First-principles data

- chalcopyrite copper gallium diselenide, (110) surface, d_slab = 7.9 Å: PBE+D3(BJ) CBM depth below vacuum 4.00 eV; vs experiment: CuGaSe2 (I-42d): electron affinity = 4 eV
- monoclinic ordered GaAs0.8Sb0.2 [Cm], (010) surface, d_slab = 8.3 Å: DFT (r2SCAN) CBM depth below vacuum 3.78 eV
- KYS2 [R-3m], (11-20) surface, 4.1 Å film: DFT (PBEsol) CBM depth below vacuum 2.37 eV
- Ga2TeSe [R3m], sheet, 3 layers: PBE0@PBE (remark: doubtful) CBM depth below vacuum 3.33 eV
- tetragonal Bi1 Nb1 O8 Si2 [I-4m2], (100) surface, d_slab = 3.4 Å: PBE0@PBE CBM depth below vacuum 4.04 eV
- AlOF [Pmmn], sheet, 3 layers: PBE0@PBE CBM depth below vacuum 1.54 eV
- tetragonal Li3PSe4 (lithium tetraselenophosphate) [I-42m], (100) surface, d_slab = 6.0 Å: hybrid DFT (HSE06) CBM depth below vacuum 2.98 eV
- orthorhombic ordered CdSe0.5Te0.5 [Pmn21], (100) surface, d_slab = 8.9 Å: PBE0@PBE CBM depth below vacuum 3.52 eV
- rhombohedral Cd1 Pb1 Te2 [R-3m], (11-20) surface, d_slab = 6.6 Å: DFT (PBEsol) CBM depth below vacuum 4.56 eV
- rhombohedral Bi1 Nb1 O6 Sn2 [R3], isolated sheet, N = 2 layers: HSE06@PBE (remark: doubtful) CBM depth below vacuum 2.63 eV
- rhombohedral ordered GaSe0.5S0.5 [R3m], isolated sheet, N = 2 layers: PBEsol+D3(BJ) (remark: doubtful) CBM depth below vacuum 3.88 eV
- 1T-hafnium diselenide, isolated sheet, N = 4 layers: WC CBM depth below vacuum 5.16 eV
- ordered W0.5Mo0.5O3, isolated sheet: DFT (PBE) (remark: doubtful) CBM depth below vacuum 8.53 eV
- Cd2HgCl6, neutral Cd vacancy in a sheet, 27-atom cell: DFT-LDA CBM depth below vacuum 7.82 eV
- ZrS2, sheet: DFT (PBE) CBM depth below vacuum 5.26 eV
- trigonal Cd2 Hg1 S2 Te1 [P3m1], (11-20) surface, d_slab = 6.4 Å: DFT (PBEsol) CBM depth below vacuum 4.11 eV